With PBEsol ΔSCF on r2SCAN+rVV10 geometries, we obtain for a C atom (bonded to H and 2 C, and to Si of the surface) of intact adsorbed RuCp2 on p(2×2) asymmetric-dimer phase of clean Si0.5Ge0.5(100) (θ = 0.82 nm⁻²) (remark: its lab check passed, but had no case like this; one random arrangement of the alloy; partly dissociated, with a bond stretched by over 18%) a core-level C 1s binding energy (from the vacuum level of the adsorbate-free surface, calibrated to one measured line) of 289.31 eV.
With r2SCAN+rVV10, we obtain for MoCl5 adsorbed on germanium (100)-(2×1) with one OH and one H on every dimer, the OH groups lined up on the same side of the row (undissociated, 0.78 molecules/nm²) (remark: a bond of the surface opens) a net Bader charge on the adsorbate of -0.52 e, a vacuum level shift on adsorption of 1.16 eV and a magnitude of the adsorbate's Hirshfeld spin moment of 1.03 μB.
With ωB97M-V//ωB97X-D3(BJ), we obtain for the gas-phase dissociation LaCp2(SiH3)⁺ (rearranged) → LaCp(SiH3)⁺ (rearranged) + Cp (remark: not checked against measurements) a dissociation energy at 0 K of 2.54 eV.
Calculations on a Se vacancy defect (VSe) in zinc-blende ZnSe (F-43m, No. 216) (charge +2, atom: Se with 4 Zn at 2.37 to 2.49 Å, 4.0 Å from the defect) with HSE06 ΔSCF on r2SCAN geometries (remark: such values missed their lab check, which had only other elements) yield a core-level Se 3d binding-energy shift (relative to the perfect crystal) of 0.78 eV.
Calculations on Zn(hfac)(ads) → Zn(ads) + hfac(ads) on Cu(111) (hfac: hexafluoroacetylacetonate) with optB88-vdW//rev-vdW-DF2 (remark: the same calculation in rev-vdW-DF2 missed its lab check; only an estimate, as no saddle converged) yield an activation barrier from the adsorbed reactant of 1.10 eV.
Calculations on interstitial S (S_{i}) diffusion in niobium trialuminide (I4/mmm, No. 139) with PBEsol on rescaled r2SCAN geometries (remark: not checked against measurements; reaching this path from the most stable site may cost more) yield a migration barrier for diffusion in three dimensions (without zero-point energy) of 1.21 eV and a migration barrier for diffusion in three dimensions (with zero-point energy from r2SCAN) of 1.18 eV.
With r2SCAN ΔSCF on r2SCAN+rVV10 geometries, we obtain for a surface W atom (bonded to 10 W, and to O of the adsorbate; 0.1 Å above the adsorbate-free surface's top heavy atom; one of 2 alike) beside intact adsorbed butanal on clean (110) surface of tungsten (θ = 0.88 nm⁻²) (remark: its lab check passed, but had no case like this) a core-level W 4f7/2 binding energy (from the Fermi level, calibrated to one measured line) of 31.38 eV, a core-level W 4f7/2 binding-energy shift (relative to the substrate's own line) of -0.01 eV, an initial-state part of the W 4f7/2 shift (relative to the substrate's own line) of 0.17 eV and a final-state (screening) part of the W 4f7/2 shift (relative to the substrate's own line) of -0.18 eV.
Calculations on aqueous Ge-O scission with the HF/H3O⁺ pair as the etchant (GeCl(OH)2-OGeH3 cluster for GeO2) (1 M pre-complexed etchant, +3 explicit H2O, associative route) with r2SCAN-D4/SMD//B3LYP-D4 (remark: this method missed its lab check) yield a Gibbs energy of the reactant complex relative to the separated reactants (25 °C) of 17.2 kJ/mol.